Simulation summary

With HISS, we obtain for a (010) slab of monoclinic PSbSnSr2 (P2_1/m) (slab thickness = 4.4 Å) an ionization potential of 4.39 eV.
With r²SCAN, we obtain for the (001) surface of NiFe (I41/amd) (12.4 Å film) a net magnetic moment μ of 1.87 Bohr magnetons per atom.
Calculations on a neutral Ag vacancy (next to 4 Ag and 8 Al) in Ag4Al5 (C2/m) (27-atom cell, Ag-rich) with LDA (remark: doubtful: it includes the strain energy of another functional's geometry) yield an E_form of 1.01 eV.
Calculations on Mo at the Ga position in tetragonal Ga2Te5 (I4/m) (1/8 substitution) with PET-OMat-S (machine-learned potential) yield an energy of substitution of 2.46 eV.
Calculations on a neutral Pd vacancy (site 1 of 4) in Pd9CuIn2 (P4/mmm) (24-atom cell, from the pure elements) with WC (remark: doubtful: it includes the strain energy of another functional's geometry) yield an E_form of 1.45 eV.
Calculations on orthorhombic Br3ClCs2Hg (Immm) with GGA-PBEsol yield an enthalpy of formation of -1.41 eV/atom.
Calculations on monoclinic Ba3Ni2O6Zn (C2) with HSE06 yield a computed band gap of 2.84 eV.
Calculations on tetragonal AgAlMg6 (I4/mmm) with r²SCAN yield an atomic volume of 20.6 Å³ per atom.
With mBEEF, we obtain for a (010) slab of monoclinic CdMgSSe (Pm) (slab thickness = 18.7 Å) an ionization potential of 6.48 eV.
With vdW-DF-cx, we obtain for Al at the B position in tetragonal B2FeW2 (P4/mbm) (1/12 substitution) (remark: doubtful: it includes the strain energy of another functional's geometry) an energy of substitution of 3.17 eV.
Calculations on Zr at the vanadium position in InO4V-V (1/4 substitution) with PBEsol+U yield a total magnetization of the cell of 1 Bohr magnetons and a maximum atom-resolved spin moment of 0.405 Bohr magnetons.
With LDA, we obtain for rhombohedral BiGaGe2Te5 (R3m) a N(E) within ~0.4 eV of EF of 0.373 states/eV per atom.
Calculations on Ge at the B position (site 1 of 2) in triclinic Al3As6B2In (P1) (1/4 substitution) with r²SCAN yield a computed ε(lowest unoccupied) − ε(highest occupied) of 0.000 eV.
With r²SCAN, we obtain for tetragonal As3Ga4InP2 (I-4m2) an atomic volume of 22.8 Å³ per atom.
With r²SCAN+SOC, we obtain for a (100) slab of monoclinic Ag4Au3Mg2 (C2/m) (slab thickness = 8.7 Å) a surface energy per unit area of 1.12 J/m2.
Calculations on a neutral Pt-on-Sc antisite in tetragonal PPt5Sc (P4/mmm) (cell size N_atoms = 28) with GGA-PBEsol yield a N(E) within ~0.4 eV of EF of 0.443 states/eV per atom.
Calculations on Cr substituting for Al (6-fold site) in delta-Pd2Al3 (P-3m1) (1 in 27) with r²SCAN yield a unit cell dimension a of 4.227 angstrom, a cell length c of 5.159 angstrom, a ⟨d⟩ from the doped site to its 6 NNs of 2.635 angstrom and a relative change in volume per atom of 0.409 %.
With GGA-PBEsol, we obtain for the neutral Y vacancy (next to 3 P and 3 Te) in rhombohedral P3Te4Y8Zn (R-3m) (cell size N_atoms = 32) a N(E) within ~0.4 eV of EF of 0.422 states/eV per atom.
Calculations on a (100) slab of tetragonal CaLa2N4Th (I4/mmm) (slab thickness = 12.8 Å) with HSEsol yield an E_vac − E_CBM of 1.68 eV.
Calculations on triclinic Ge5SiV2W (P1) with MACE-MPA-0 (machine-learned potential) yield an enthalpy of formation of -0.14 eV/atom.
With optPBE-vdW, we obtain for tetragonal Fe4IrRu4 (I4/mmm) (remark: doubtful: it includes the strain energy of another functional's geometry) an enthalpy of formation of 0.11 eV/atom.
Calculations on FeNb2Te3S3 (Cm) with PBEsol+DMFT yield a computed band gap of 0.00 eV.
Calculations on tetragonal AgAuBaMg2 (I4mm) with PBEsol+D3(BJ) yield a computed band gap of 0.00 eV.
With r²SCAN, we obtain for tetragonal Mg14ScY (P4/mmm) a N(E) within ~0.4 eV of EF of 0.479 states/eV per atom.